Computed values

We ran GGA-PBE on Mn5Pt2Re (space group P4/mmm) (ε_biax = -1.5% in the (001) plane) and found that its density of states within about 0.2 eV of the Fermi level is 0.731 states/eV per atom, its spin polarisation near the Fermi level is -6.96 %, its largest spin moment on one atom is 3.054 μB, its energy relative to the unstrained cell is 7.211 meV/atom and its mean in-plane stress, positive in tension is -6.148 GPa.
When C4CoSc3 (space group Immm) (ε_biax = +1.5% in the (001) plane) is calculated with GGA-PBEsol, the density of states within about 0.2 eV of the Fermi level is 0.399 states/eV per atom, the energy relative to the unstrained cell is 6.081 meV/atom and the mean in-plane stress, positive in tension is 5.969 GPa.